Q: What does DFT (r2SCAN) give for Cr$_5$CsSe$_8$ [C2/m]?
A: The density is 5.42 g/cm³, the energy above competing phases is -15 meV/atom and the cohesive energy is 3.71 eV/atom.

Task: estimate the DFT (r2SCAN) result for Cu$_4$Ti [Pnma].
Answer: volume 12.3 Å³/atom

Task: estimate the DFT-LDA result for Fe$_2$KS$_2$ [I4/mmm].
Answer: volume 15.8 Å³/atom

Task: estimate the DFT (r2SCAN) result for Eu2LuBe2Si4 [Amm2].
Answer: formation energy -0.57 eV/atom